Calculated properties

| Formula | Symmetry | Functional | Remark | Energy relative to the composition-weighted average of V3W2 and V3Mo2 in their I4/mmm forms [meV/atom] |
|---|---|---|---|---|
| V3MoW intermetallic | Cmcm | WC | doubtful: it includes the strain energy of another functional's geometry | 2.397 |